| compound | space group | method | remark | result |
|---|---|---|---|---|
| BaLu$_2$O$_4$ | Pnma | hybrid DFT (HSE06) | - | net spin moment 0.0 Bohr magnetons per atom |
| Y$_6$Cu$_{16}$Al$_7$ | Fm-3m | DFT (r2SCAN) | - | bulk modulus B 103 GPa |
| Hf$_5$Ir$_2$Cu$_3$AlSn$_4$ | Imm2 | DFT (r2SCAN) | - | volume per atom 20 Å³ per atom |
| K3Bi2(AsO4)3 | C2/c | DFT (r2SCAN) | - | net spin moment 0.0 Bohr magnetons per atom |
| Ba$_3$Hf$_2$TaNbO$_{12}$ | Cm | hybrid DFT (HSE06) | - | computed lowest direct bandgap 4.62 eV; density 7.42 g/cm^3; formation energy ΔE$_{cp}$ relative to the most competing phases 42 meV/atom |
| Y$_4$Al$_4$O$_{11}$ | P1 | hybrid DFT (HSE06) | - | computed lowest direct bandgap 3.01 eV |
| ZrNb$_2$N$_3$ | P6$_3$/mmc | DFT (r2SCAN) | - | net spin moment 0.0 Bohr magnetons per atom |
| RbGaGe$_4$Se$_{10}$ | P-1 | hybrid DFT (HSE06) | - | computed lowest direct bandgap 2.60 eV; computed band gap with SOC 2.40 eV |
| CaPoO$_3$ | R-3 | PBE0 | - | net spin moment 0.0 Bohr magnetons per atom |
| Ba$_2$Sr$_2$CuAsS$_3$(10-16) surface | P6$_3$/mmc | DFT (r2SCAN) | - | γ$_{surf}$ 0.7 J/m^2 |
| Al$_3$TaN$_4$ | P3m1 | DFT (r2SCAN) | without spin-orbit coupling | computed band gap 0.0 eV |
| NaSrBi$_2$Se$_4$ | I-4m2 | r2SCAN+rVV10 | - | ΔE$_f$ -1.1 eV per atom |